Computed values

One impact of a neutral 75 eV Ar atom on bare Ru(0001) (incident along the normal, aimed at a point 0.1 Å from the middle of the widest gap between the top atoms, on a line that passes 1.46 Å from Ru at the top and 1.58 Å from Ru at the top, slab at 0 K) was studied in r2SCAN molecular dynamics (remark: not checked against measurements; a longer run might end differently; not converged with the k-mesh; one trajectory, not a mean), where its broken-bond count in the slab among the atoms that remain, after relaxation equals 8 and its newly formed bond count in the slab among the atoms that remain, after relaxation equals 5. Within r2SCAN molecular dynamics, one impact of a neutral 25 eV C atom on MoS2 in the monolayer limit (incident along the normal, on a line that passes 1.44 Å from S at the top and 1.89 Å from S at the top, slab at 0 K) (remark: not checked against measurements; one trajectory, not a mean) is found to have a number of ruptured substrate bonds in the final configuration of 0.00. One impact of a neutral 25 eV Ar atom on β-Si3N4(0001) with surface densities of 6.0 nm⁻² for OH and 6.0 nm⁻² for NH (incident along the normal, on a line that passes 1.51 Å from H 1.1 Å above the top and 0.44 Å from H 0.5 Å above the top, slab at 0 K) was studied in r2SCAN molecular dynamics (remark: not checked against measurements; one trajectory, not a mean), where its number of ruptured substrate bonds in the final configuration equals 0.00. Within r2SCAN molecular dynamics, one impact of a neutral 25 eV Xe atom on fluorinated monoclinic HfO2(-111), with 18.3 F per nm² (incident along the normal, aimed at a point 0.1 Å from the highest Hf atom, on a line that passes 0.54 Å from F 1.8 Å above the top and 0.10 Å from Hf at the top, slab at 0 K) (remark: not checked against measurements; one trajectory, not a mean) is found to have a broken-bond count in the slab among the atoms that remain, after relaxation of 6 and a newly formed bond count in the slab among the atoms that remain, after relaxation of 5. Within r2SCAN molecular dynamics, one impact of a neutral 35 eV Ar atom on WSe2 in the monolayer limit (incident along the normal, aimed at a point 0.1 Å from the highest atom, which is Se, on a line that passes 0.10 Å from Se at the top and 1.81 Å from W 1.7 Å below the top, slab at 0 K) (remark: not checked against measurements; one trajectory, not a mean) is found to have a broken-bond count in the slab among the atoms that remain, after relaxation of 0.00. Within RPBE molecular dynamics, one impact of a neutral 25 eV Ar atom on clean TiN(100) (incident along the normal, aimed at a point 0.1 Å from the middle of the widest gap between the top atoms, on a line that passes 1.40 Å from N at the top and 1.58 Å from N at the top, slab at 0 K) (remark: not checked against measurements; one trajectory, not a mean) is found to have a number of ruptured substrate bonds in the final configuration of 0.00.